Computed values

rev-vdW-DF2 run on NH2 on an initially clean (110) surface of IrO2, coverage 0.83 × 10¹⁴ cm⁻², molecular state (remark: the same calculation in r2SCAN+rVV10 missed its lab check; the thin slab distorts) finished: adsorption energy (negative if bound) = -3.30 eV
ωB97M-V//r²SCAN+rVV10 run on acetylacetone (enol) adsorbed on α-cristobalite SiO2(101) with 4.9 Cl per nm², coverage 0.61 × 10¹⁴ cm⁻², molecular state (remark: not checked against measurements) finished: adsorption energy (negative if bound) = -0.55 eV
RPBE//rev-vdW-DF2 run on SiH3OC(CH3)(CHC(CH3)(O)) adsorbed on Ni/Si-terminated NiSi(010) (axes b < a < c) (remark: the same calculation in rev-vdW-DF2 missed its lab check; a lower, chelated state may have been missed) finished: adsorption energy (negative if bound) = -1.01 eV, formation energy (against CH4(g), H2O(g), SiH4(g) and H2(g)) = 5.19 eV
r²SCAN+rVV10//rev-vdW-DF2 run on Ru(acac)3 adsorbed on Ru(10-15) precovered with 5.9 CO per nm², 1.69 nm² cell, acac: acetylacetonate (remark: the same calculation in rev-vdW-DF2 missed its lab check on clean surfaces) finished: adsorption energy (negative if bound) = -5.19 eV, change in adsorption energy from the clean surface (positive if weaker) = 1.23 eV
RPBE//rev-vdW-DF2 run on Co(iPr-amd)2 adsorbed on Si-terminated CoSi2(111) precovered with 4.0 CH3 per nm², 1.49 nm² cell, iPr-amd: N,N'-diisopropylacetamidinate (remark: the same calculation in rev-vdW-DF2 missed its lab check on clean surfaces; may be bound too weakly, as this method favours another spin) finished: adsorption energy (negative if bound) = 0.60 eV
r²SCAN+rVV10 run on RuCp2 adsorbed on AlN(0001), with three F for every four top Al atoms, coverage 1.00 × 10¹⁴ cm⁻², molecular state (remark: not checked against measurements; the slab has an unscreened polarization field; a bond of the surface opens) finished: adsorption energy (negative if bound) = -1.93 eV
optB88-vdW//rev-vdW-DF2 run on AlH2(N(CH3)2) adsorbed on Al/Cu-terminated θ-CuAl2(101) (remark: the same calculation in rev-vdW-DF2 missed its lab check) finished: adsorption energy (negative if bound) = -2.01 eV, formation energy (against Al(s), CH4(g), NH3(g) and H2(g)) = 0.15 eV
optB88-vdW//rev-vdW-DF2 run on MoO2Br adsorbed on O-precovered (11.8 nm⁻²) Si-terminated Mo3Si(110), slab area 1.35 × 10⁻¹⁴ cm² per cell (remark: the same calculation in rev-vdW-DF2 missed its lab check on clean surfaces; the surface itself rearranges; the layer rearranges into a higher form than its reference, and a lower one may exist; the layer has a lower arrangement that the search missed) finished: adsorption energy (negative if bound) = -3.88 eV
rev-vdW-DF2//r²SCAN+rVV10 run on SiMe3(NHSiMe3) adsorbed on a free monolayer of WSe2, coverage 0.66 per nm², intact (remark: not checked against measurements) finished: adsorption energy (negative if bound) = -0.51 eV
rev-vdW-DF2//r²SCAN+rVV10 run on NF3 adsorbed on Cl-terminated Si(111), with one Cl on each top Si atom, coverage 0.87 × 10¹⁴ cm⁻², molecular state (remark: not checked against measurements) finished: adsorption energy (negative if bound) = -0.11 eV
r²SCAN+rVV10//rev-vdW-DF2 run on Al(C2H5)3 adsorbed on Al-terminated Al3Ta(110) precovered with 17.2 Al per nm², 1.4 nm² cell (remark: the same calculation in rev-vdW-DF2 missed its lab check on clean surfaces) finished: adsorption energy (negative if bound) = -0.94 eV
optB88-vdW//rev-vdW-DF2 run on NH3 adsorbed on the Ir(211) surface with 1.6 preadsorbed Cp ligands per nm², slab area 1.82 × 10⁻¹⁴ cm² per cell (remark: the same calculation in rev-vdW-DF2 missed its lab check on clean surfaces) finished: adsorption energy (negative if bound) = -1.16 eV
RPBE//rev-vdW-DF2 run on SiH2Cl2 at Si-terminated WSi2(112) (tetragonal polymorph) precovered by 9.6 CO per nm², slab area 1.24 × 10⁻¹⁴ cm² per cell (remark: the same calculation in rev-vdW-DF2 missed its lab check on clean surfaces; the surface itself rearranges; the layer rearranges into a lower form than its reference; the layer has a lower arrangement that the search missed; the search may have missed a lower arrangement of the layer; may include a further rebuilding of the surface; the layer is metastable) finished: adsorption energy (negative if bound) = 0.26 eV, change in adsorption energy from the clean surface (positive if weaker) = 0.08 eV
RPBE//rev-vdW-DF2 run on CH3 adsorbed on Al/Sc-terminated Al3Sc(111) precovered with 2.5 (MeCp) per nm², 2.03 nm² cell (remark: the same calculation in rev-vdW-DF2 missed its lab check on clean surfaces; the surface itself rearranges; may include a further rebuilding of the surface) finished: adsorption energy (negative if bound) = -1.20 eV
rev-vdW-DF2 run on MoCp2Cl2 adsorbed on Mo(110) precovered with 11.4 O per nm², slab area 1.75 × 10⁻¹⁴ cm² per cell (remark: this method missed its lab check on clean surfaces; the layer has a lower arrangement that the search missed) finished: adsorption energy (negative if bound) = -2.71 eV
HSE06-D3//r²SCAN+rVV10 run on Si(OEt)4 adsorbed on GaN(0001), with NH2 on three in four of the top Ga atoms and NH3 on the rest, coverage 0.95 × 10¹⁴ cm⁻², molecular state (remark: not checked against measurements; the slab has an unscreened polarization field) finished: adsorption energy (negative if bound) = -0.87 eV
RPBE-D3//r²SCAN+rVV10 run on SiHCl3 on bare tetragonal rutile TiO2(110), coverage 0.87 × 10¹⁴ cm⁻², molecular state (remark: not checked against measurements; depends on the slab's thickness; at best metastable, as a reacted form is lower in r2SCAN+rVV10) finished: adsorption energy (negative if bound) = -0.66 eV
RPBE//rev-vdW-DF2 run on Si3H8 adsorbed on F-precovered (15.7 nm⁻²) Si-terminated TaSi2(10-12), slab area 1.53 × 10⁻¹⁴ cm² per cell (remark: the same calculation in rev-vdW-DF2 missed its lab check on clean surfaces; the surface itself rearranges; the layer rearranges into a lower form than its reference; an adsorbed state may be short-lived; it may split as it lands; the layer has a lower arrangement that the search missed; the search may have missed a lower arrangement of the layer; may include a further rebuilding of the surface) finished: adsorption energy (negative if bound) = 0.53 eV
optB88-vdW//rev-vdW-DF2 run on Si3H8 adsorbed on Si-terminated IrSi(011) (axes b < a < c) precovered with 4.4 PF3 per nm², slab area 1.57 × 10⁻¹⁴ cm² per cell (remark: the same calculation in rev-vdW-DF2 missed its lab check on clean surfaces) finished: adsorption energy (negative if bound) = -0.58 eV
r²SCAN+rVV10 run on EtSH adsorbed on bare amorphous HfO2, coverage 0.84 × 10¹⁴ cm⁻², molecular state (remark: not checked against measurements; one small patch, and a learned potential made the glass; at best metastable, as a reacted form is lower in r2SCAN+rVV10) finished: adsorption energy (negative if bound) = -1.55 eV
rev-vdW-DF2//r²SCAN+rVV10 run on SiHCl3 adsorbed on H-terminated 4H-SiC(0001), with one H on each top Si atom, coverage 1.02 × 10¹⁴ cm⁻², molecular state (remark: not checked against measurements) finished: adsorption energy (negative if bound) = -0.27 eV
RPBE//rev-vdW-DF2 run on MoCl4 at Si-terminated MoSi2(112) (tetragonal polymorph) precovered by 4.0 N(CH3)2 per nm², slab area 1.24 × 10⁻¹⁴ cm² per cell (remark: the same calculation in rev-vdW-DF2 missed its lab check on clean surfaces; the surface itself rearranges; a bond is so stretched that an adsorbate may be little more than its pieces; the layer rearranges into a higher form than its reference, and a lower one may exist; an adsorbed state may be short-lived) finished: adsorption energy (negative if bound) = 2.85 eV
r²SCAN+rVV10//rev-vdW-DF2 run on RuCl4 adsorbed on Ru/Si-terminated CsCl-type RuSi(110) precovered with 7.2 CH3 per nm², 0.97 nm² cell (remark: the same calculation in rev-vdW-DF2 missed its lab check on clean surfaces; the surface itself rearranges; the layer rearranges into a higher form than its reference, and a lower one may exist; may be bound too weakly, as this method favours another spin) finished: adsorption energy (negative if bound) = -2.33 eV, change in adsorption energy from the clean surface (positive if weaker) = 2.27 eV
r²SCAN+rVV10//rev-vdW-DF2 run on NiCl2 adsorbed on Si-terminated NiSi2(111) precovered with 5.2 CH3 per nm², 1.15 nm² cell (remark: the same calculation in rev-vdW-DF2 missed its lab check on clean surfaces; an adsorbed state may be short-lived; it may split as it lands) finished: adsorption energy (negative if bound) = -2.63 eV, change in adsorption energy from the clean surface (positive if weaker) = 0.14 eV
RPBE//rev-vdW-DF2 run on AlHF2 adsorbed on Al/Ru-terminated RuAl(110) (remark: the same calculation in rev-vdW-DF2 missed its lab check) finished: adsorption energy (negative if bound) = -2.09 eV, formation energy (against Al(s), HF(g) and H2(g)) = -4.17 eV
RPBE-D3//r²SCAN+rVV10 run on AlEt3 adsorbed on Ge(100)-(2×1), with one OH and one H on each dimer, and every OH on the same side of the row, coverage 0.78 × 10¹⁴ cm⁻², molecular state (remark: not checked against measurements; counts from the monomer, though the vapour can be largely dimers; at best metastable, as a reacted form is lower in r2SCAN+rVV10) finished: adsorption energy (negative if bound) = -1.35 eV
r²SCAN+rVV10 run on WF6(ads) on bare monoclinic-phase WO3(001), coverage 0.92 × 10¹⁴ cm⁻², molecular state (remark: not checked against measurements) finished: adsorption energy (negative if bound) = -0.69 eV
ωB97M-V//r²SCAN+rVV10 run on HBr adsorbed on GaAs(100)-(2×2), ending in As-S pairs, coverage 0.78 per nm², intact (remark: not checked against measurements) finished: adsorption energy (negative if bound) = -0.35 eV
optB88-vdW//rev-vdW-DF2 run on Al(C2H5)3 adsorbed on Al/Co-terminated CoAl(110) precovered with 4.4 C2H5 per nm², 0.91 nm² cell (remark: the same calculation in rev-vdW-DF2 missed its lab check on clean surfaces; an adsorbed state may be short-lived; it may split as it lands) finished: adsorption energy (negative if bound) = -0.95 eV
HSE06-D3//r²SCAN+rVV10 run on O2 on an initially clean (110) surface of InAs, coverage 0.64 × 10¹⁴ cm⁻², molecular state (remark: the same calculation in r2SCAN+rVV10 missed its lab check; a bond of the surface opens) finished: adsorption energy (negative if bound) = -0.49 eV
rev-vdW-DF2 run on Si3H8 adsorbed on Co/Si-terminated CoSi(100) precovered with 2.6 acac per nm², 1.56 nm² cell, acac: acetylacetonate (remark: this method missed its lab check on clean surfaces; an adsorbate has partly split; it may split as it lands) finished: adsorption energy (negative if bound) = -1.45 eV
optB88-vdW//rev-vdW-DF2 run on HI on Cl-precovered Rh(111) (6.0 Cl/nm²), slab area 1.01 × 10⁻¹⁴ cm² per cell (remark: the same calculation in rev-vdW-DF2 missed its lab check on clean surfaces) finished: adsorption energy (negative if bound) = -0.83 eV